Computed values

anatase TiO2, biaxial ε∥ = -1%, (100) plane by HSEsol → calculated band gap Eg 3.57 eV [observed: unstrained TiO2 (anatase, I41/amd): band gap 3.2 eV (bulk value)]
Na3BiSe4 (space group I-43m) by PBEsol (remark: doubtful) → Poisson's ratio νH in the Hill approximation 0.416, vt (polycrystal) 0.886 km/s, elastic Debye temperature θD 101.5 K
WZrS2Te2 (space group P-6m2, hexagonal) by rVV10 → frequency of the lowest Γ-point optical mode (negative values denote imaginary frequencies) 20.45 cm^-1
Ga3ScO6 (space group Cm), on the lattice of Ga3AlO6 by PBEsol → mean nearest-neighbor separation 1.879 angstrom, average distance from the Sc site to its 4 nearest neighbors 1.913 angstrom
Pb3C2Ge (space group P3m1, trigonal) by PET-OMAD-S (machine-learned potential) → elastic stiffness constant C44 13.60 GPa
Zr3CN2 (space group P-3m1, trigonal), +0.75% [1-100] uniaxial strain by AM05 → calculated band gap Eg 0.00 eV
ordered SnTe0.5Se0.5 (space group P4/mmm, tetragonal) by PET-MAD-S 1.6 (machine-learned potential) (remark: doubtful: it includes the strain energy of another functional's geometry) → ΔEf -0.32 eV/atom
ordered W0.5Mo0.5O3, 2D slab, uniaxial strain of -1% in the sheet plane, transverse to the shortest primitive vector by PBE (remark: doubtful) → electron affinity χ 7.65 eV